DFT results

wurtzite aluminium nitride (space group P6<sub>3</sub>mc, hexagonal), Hf<sub>Al</sub>–Be<sub>Al</sub> pair, charge -1, spin 1/2, about C1 symmetry, nucleus: Al with 4 N at 1.87 to 1.92 Å, 2.97 Å from the atom with the most spin by r2SCAN on HSE06 geometries -> quadrupole coupling eQVzz/h of ²⁷Al 2.76 MHz, net spin on the atom (in its Voronoi cell) 0.096 electrons
α-aluminium oxide, Si<sub>Al</sub>–Ga<sub>Al</sub> pair, charge 0, spin 1/2, about C3 symmetry, nucleus: Al with 6 O at 1.83 to 2.00 Å, 3.77 Å from the atom with the most spin, mean of 3 alike by PBEsol on HSE06 geometries (remark: this charge is never the stable one; the sign means little, as η is near 1) -> quadrupole coupling eQVzz/h of ²⁷Al -3.10 MHz